Calculated properties

| compound | space group | theory | result |
|---|---|---|---|
| Zr3CuS | Cmcm | r2SCAN meta-GGA | shortest Zr–S bond length 2.49 angstrom; shortest Zr–Cu bond length 2.70 angstrom |
| ordered Ta₀.₅Nb₀.₅Au₂ | No. 65 | r2SCAN meta-GGA | shortest Nb–Au bond length 2.86 angstrom; shortest Ta–Au bond length 2.86 angstrom |
| Eu₂RbBr₅ | No. 140 | r²SCAN+rVV10 | shortest Eu–Br bond length 3.01 angstrom; shortest Rb–Br bond length 3.55 angstrom |
| Zn₅Au₃Ca₂ | No. 115 | r2SCAN meta-GGA | shortest Au–Zn bond length 2.53 angstrom; shortest Zn–Zn distance 2.55 angstrom; shortest Au–Au distance 2.77 angstrom; shortest Ca–Au bond length 3.08 angstrom |
| VTiLaO₆ | No. 143 | r2SCAN meta-GGA | shortest V–O bond length 1.75 angstrom; shortest Ti–O bond length 1.84 angstrom; shortest La–O bond length 2.39 angstrom |
| Li₂AsHS₄ | No. 31 | r2SCAN meta-GGA | shortest H–S bond length 1.35 angstrom; shortest As–S bond length 2.13 angstrom; shortest Li–S bond length 2.41 angstrom |
| ScHo₂Cs₃Te₆ | No. 12 | r²SCAN+rVV10 | shortest Sc–Te bond length 2.98 angstrom; shortest Ho–Te bond length 3.07 angstrom; shortest Cs–Te bond length 3.74 angstrom |
| WCePbO₆ | No. 163 | r2SCAN meta-GGA | shortest W–O bond length 1.93 angstrom; shortest Ce–O bond length 2.24 angstrom; shortest Pb–O bond length 2.57 angstrom |